First-principles data

1. distrontium rhodate (Sr2RhO4) (#139): r2SCAN meta-GGA ΔH_f -2.21 eV atom⁻¹
2. C6N4 (P21/c): r2SCAN+D4 modulus of rigidity 5 GPa, elastic modulus 13 GPa
3. manganese(II) tetrafluoroborate (Mn(BF4)2) (#62): r2SCAN+U ΔH_f -3.07 eV atom⁻¹
4. GaCrF6 (R-3): r2SCAN+U cell volume per atom 11.6 Å^3/atom
5. nickel iridium silicide (NiIrSi) (#216): r2SCAN meta-GGA K_0 233 GPa
6. cadmium zinc telluride (CdZn2Te3) (#9): r2SCAN+rVV10 mass per unit volume 5.75 g/cm³, energy relative to competing phases 5 meV atom⁻¹, cohesive energy E_c 2.56 eV atom⁻¹
7. cobalt monoboride (CoB) (#62), (211)-oriented surface, spin-unpolarized: r2SCAN meta-GGA vacuum work function 5.09 eV
8. rock salt potassium chloride (#225): r2SCAN meta-GGA net magnetization 0.00 Bohr magnetons per atom
9. Ruddlesden-Popper Ba2RuO4: r2SCAN meta-GGA ΔH_f -2.30 eV atom⁻¹
10. Ca6VO8 (Fm-3m): HSE06 hybrid DFT Young's modulus E from the HSE06 hybrid functional 188 GPa, modulus of rigidity 76.4 GPa, bulk modulus B 115 GPa, lowest shear modulus over all planes and directions 75.0 GPa, ratio of bulk modulus K to shear modulus μ 1.50
11. SrCuTeF (#129): r2SCAN meta-GGA net magnetization 0.00 Bohr magnetons per atom
12. pyrochlore Ho2V2O7: r2SCAN meta-GGA (remark: 4f levels left out) computed energy band gap 0.00 eV
13. calcium manganese tantalum oxide (Ca2MnTaO6) (#11): r2SCAN+U computed energy band gap 1.04 eV
14. intermetallic MnPd6Zn5 (#65): r2SCAN meta-GGA ΔH_f -0.58 eV atom⁻¹
15. La3SiO2N3 (#42): HSE06 hybrid DFT computed minimum vertical gap between the valence and conduction bands 2.53 eV, mass per unit volume 6.75 g/cm³, energy relative to competing phases 40 meV atom⁻¹
16. cesium magnesium chloride (Cs3Mg2Cl7) (#139): diffusion Monte Carlo on cohesion (with LDA's fixed nodes) atomisation energy per atom calculated with diffusion QMC 3.59 eV atom⁻¹